DFT results

Within DFT-LDA, a nanosheet of In<sub>2</sub>TeSe (Cm) (4 layers) is found to have a directional harmonic mean hole mass ⟨1/m<sub>h</sub>*⟩⁻¹ of 1.949 m0.